DFT results

intermetallic Sr4AlGa5 (space group Amm2, No. 38) was studied in DFT (PBEsol) (remark: doubtful: the cell and its end members may not have kept one structure), where its energy of mixing from Sr2Ga3 and Sr2Al3 in the Cmcm structure equals -4.673 meV/atom.

Within hybrid DFT (HSE06), a (100) slab of titanium tantalum silicide (TiTa2Si2) (space group P4/mbm, No. 127) (6.6-Å-thick slab) (remark: doubtful: it includes the strain energy of another functional's geometry) is found to have a surface energy of 3.2 J/m².

Within SevenNet-0 (machine-learned potential), nitrogen replacing oxygen (site 6 of 8) in Ti2HfGeO8 (space group Pmm2, No. 25) (1 in every 32 substituted) is found to have a substitution energy of 4.6 eV.

Within hybrid DFT (HSE06), a slab model of the (10-10) surface of intermetallic MgCu3Zn2 (ca. 11 Å thick, outermost copper exchanged for silver) is found to have a work function of 4.1 eV.

Within MACE-MPA-0 (machine-learned potential), neutral zirconium on the niobium site in zirconium niobium telluride (ZrNbTe4) (space group C2/m, No. 12) (36 atoms per supercell, pure elements as reference) (remark: doubtful: it includes the strain energy of another functional's geometry) is found to have a defect formation energy of -1.4 eV.

Within DFT (PBEsol), intermetallic WMo2Co2 (space group I4mm, No. 107) is found to have a density of states within about 0.2 eV of the Fermi level of 1.102 states/eV per atom, a spin polarisation near the Fermi level of -39.69 %, a shear modulus (Hill average) of 105.3 GPa, a Young's modulus (Hill average) of 275.4 GPa, an elastic constant C11 of 316.0 GPa and an elastic constant C12 of 214.0 GPa.

Gold replacing lithium in lithium lanthanum iron oxide (LiLa2FeO6) (space group R-3, No. 148) (1 in every 4 substituted) was studied in BLYP (remark: not the ground state), where its net spin moment of the cell equals 14 μB and its largest spin moment on one atom equals 2.998 μB.

A neutral vacancy on the nickel sublattice in titanium cobalt nickel silicide (TiCo2NiSi2) (space group P21/m, No. 11) (24 atoms per supercell, pure elements as reference) was studied in hybrid DFT (HSE06) (remark: doubtful: it includes the strain energy of another functional's geometry), where its defect formation energy equals 1.7 eV.

Within hybrid DFT (HSE06), a (001) slab of yttrium cobalt germanide (YCoGe2) (space group Cmcm, No. 63) (8.2-Å-thick slab) (remark: doubtful: it includes the strain energy of another functional's geometry) is found to have a surface energy of 1.3 J/m².

Within DFT-LDA, the (100) surface of Ti2Pd2In (space group P4/mbm) (14.7 Å film) is found to have a work function of 3.8 eV.

A neutral vacancy on the hydrogen sublattice in K2HF (space group R-3m, No. 166) (52-atom supercell) was studied in HSE12, where its calculated widest gap near the Fermi level equals 3.121 eV, its calculated gap between filled and empty levels equals 1.644 eV, its net spin moment of the cell equals 1 μB and its largest spin moment on one atom equals 0.014 μB.

Within DFT (PBEsol), vanadium ruthenium telluride (VRuTe3) (space group R-3, No. 148) is found to have a net moment of 0.3 μB per atom.

Within DFT (r2SCAN), europium gold zinc germanide (EuAuZn2Ge) (space group Fmm2, No. 42) is found to have a density of states within about 0.4 eV of the Fermi level of 1.363 states/eV per atom, a spin polarisation near the Fermi level of 78.46 %, a shear modulus (Hill average) of 36.20 GPa, a Young's modulus (Hill average) of 94.29 GPa, a largest spin moment on one atom of 6.824 μB and a Poisson's ratio (Hill average) of 0.302.

Within hybrid DFT (HSE06), neutral interstitial iodine in scandium nickel iodide (Sc7NiI12) (space group R-3, No. 148) (40 atoms per supercell, pure elements as reference) (remark: doubtful: it includes the strain energy of another functional's geometry) is found to have a defect formation energy of 0.9 eV.

The (010) surface of La2Se3 (space group P21/m) (10.6 Å film) was studied in hybrid DFT (HSE06), where its electron affinity equals 4.0 eV.

Cd4Zn4SeO7 (space group R3m) (far pair) was studied in DFT (r2SCAN), where its lattice constant a equals 6.918 Å, its lattice constant c equals 34.89 Å and its shortest distance between the two Se atoms equals 4.756 Å.

Within MACE-MPA-0+D3(BJ) (machine-learned potential), PH4I (space group P4/nmm, No. 129) is found to have a volume of 16 Å³ per atom.

A neutral vacancy on the oxygen sublattice (5-fold site) in strontium niobium oxide (Sr6NbO8) (space group Fm-3m, No. 225) (30-atom supercell) was studied in DFT (r2SCAN), where its density of states within about 0.4 eV of the Fermi level equals 0.441 states/eV per atom.

Sodium replacing silicon in CsCl-type ruthenium monosilicide (1 in every 16 substituted) was studied in MACE-MPA-0 (machine-learned potential), where its substitution energy equals 2.0 eV.

Within optB88-vdW, a (001) slab of alpha-cristobalite silica (space group P41212, No. 92) (5.3-Å-thick slab) is found to have an ionization potential of 8.1 eV. In experiments on SiO2 (amorphous), the ionisation energy is 9.4 eV.

Within HSE03, the (110) surface of La4Ag3Cu (space group P4/mmm) (5.2 Å film) is found to have a work function of 2.8 eV.

A neutral vacancy on the selenium sublattice in Sc3SeS2 (space group Immm, No. 71) (30 atoms per supercell, pure elements as reference) was studied in MACE-MPA-0 (machine-learned potential), where its defect formation energy equals 3.2 eV.

Within DFT (r2SCAN), a neutral vacancy on the germanium sublattice (site 4 of 5) in Sn4SiGe5 (space group Cm, No. 8) (30-atom supercell) is found to have a mean outward shift of the defect site's first shell of neighbours of -0.495 Å and a largest shift of a host atom of 1.808 Å.

A (110) slab of Heusler GaCo2Ta (8.3-Å-thick slab) was studied in DFT (r2SCAN) (remark: doubtful: it includes the strain energy of another functional's geometry), where its surface energy equals 2.6 J/m².